TaMo7W (Imm2) | r2SCAN | density of states within about 0.4 eV of the Fermi level: 0.484 states/eV per atom | energy of mixing from TaW8 and TaMo8 in the I4/mmm structure: -3.671 meV/atom
Zr2InS4 (P2/m), neutral S monovacancy (VS) (site 1 of 2), 28-site supercell | MS1 | density of states within about 0.4 eV of the Fermi level: 0.385 states/eV per atom
V4SiSb2 (I4/mcm) | HSE06 | density of states within about 0.4 eV of the Fermi level: 0.572 states/eV per atom
Hf2Pt9Sb (P4/mmm), Zr at the Hf position (ZrHf), substituted fraction x = 1/4 | r2SCAN+D3(BJ)-ATM | density of states within about 0.4 eV of the Fermi level: 0.369 states/eV per atom
Pd4CuGaAs (P4/mmm), neutral antisite Pd on the Ga sublattice (PdGa), 28-site supercell | PBEsol | density of states within about 0.4 eV of the Fermi level: 0.352 states/eV per atom
MgLa2Ge2 (P4/mbm), neutral antisite Ge on the Mg sublattice (GeMg), 30-site supercell | HSE06 | density of states within about 0.4 eV of the Fermi level: 0.287 states/eV per atom
Ta3MoZn8 (P3m1), neutral Zn monovacancy (VZn) (site 2 of 4), 36-site supercell | r2SCAN+SOC | density of states within about 0.4 eV of the Fermi level: 0.453 states/eV per atom
Ba2Pt3AgSn4 (P-4m2), neutral Sn vacancy (site 3 of 3), 30-atom cell | r2SCAN | density of states within about 0.4 eV of the Fermi level: 0.477 states/eV per atom